{"compound": "SrTiF6", "space_group": "Fm-3m", "method": "PET-MAD-S 1.6 (machine-learned potential)", "Hill-averaged shear modulus GH [GPa]": 16.95, "Young's modulus (Voigt–Reuss–Hill average) [GPa]": 46.25, "C11 [GPa]": 143.1, "C12 [GPa]": 13.56, "C44 [GPa]": 3.62, "polycrystalline Poisson's ratio ν (Hill average)": 0.364}
{"compound": "orthorhombic As2SeTe2", "space_group": "Immm, No. 71", "method": "MACE-MPA-0 (machine-learned potential)", "Hill-averaged shear modulus GH [GPa]": 18.77, "Young's modulus (Voigt–Reuss–Hill average) [GPa]": 48.44, "polycrystalline Poisson's ratio ν (Hill average)": 0.291, "aggregate compressional wave velocity VP [km/s]": 3.271, "transverse elastic wave velocity in the polycrystal [km/s]": 1.777, "elastic Debye temperature θD [K]": 196.6}
{"compound": "TiZr2Si2", "space_group": "P4/mbm", "method": "PET-MAD-S 1.6 (machine-learned potential)", "Hill-averaged shear modulus GH [GPa]": 88.10, "Young's modulus (Voigt–Reuss–Hill average) [GPa]": 212.8, "C11 [GPa]": 236.7, "C12 [GPa]": 60.83, "C13 [GPa]": 76.21, "C33 [GPa]": 192.8}
{"compound": "tetragonal lanthanum oxytelluride", "space_group": "I4/mmm, No. 139", "method": "PET-OMAD-S (machine-learned potential)", "Hill-averaged shear modulus GH [GPa]": 34.06, "Young's modulus (Voigt–Reuss–Hill average) [GPa]": 87.29, "C11 [GPa]": 158.4, "C12 [GPa]": -3.67, "C13 [GPa]": 38.13, "C33 [GPa]": 138.3}